Calculated properties

With r2SCAN, we obtain for SiC (space group P63mc) (4H polytype, in shear on (10-10) along [-12-10], other stresses relaxed) a d(Si–C) of the most stretched bond at shear strain γ = 0% of 1.885 Å, a d(Si–C) of the most stretched bond at shear strain γ = 1.4% of 1.890 Å, a d(Si–C) of the most stretched bond at shear strain γ = 3.5% of 1.898 Å, a d(Si–C) of the most stretched bond at shear strain γ = 7% of 1.912 Å, a d(Si–C) of the most stretched bond at shear strain γ = 10.5% of 1.926 Å and a d(Si–C) of the most stretched bond at shear strain γ = 14% of 1.940 Å.